First-principles data

[DFT-HSE06] LaSb2O4I (P4/mmm): mean electron effective mass = 0.22 electron masses